Calculated properties

We ran r2SCAN+rVV10 on a surface Si atom (bonded to 3 O, and to C of the adsorbate; 1.2 Å below the adsorbate-free surface's top heavy atom) beside reacted 3-hexyne (inserted into a surface Si-O bond) on dried amorphous SiO2, with strained, exposed Si and 1.4 free OH per nm² (coverage 0.69 per nm²) (remark: one small patch, and a learned potential made the glass; the surface is metastable, as it has a lower form; other products may be lower) and found that its minimum bond distance r_min(Si–O) is 1.64 Å, its length of the longest silicon–oxygen bond is 1.67 Å and its length of the Si-C bond to the adsorbed species is 1.82 Å.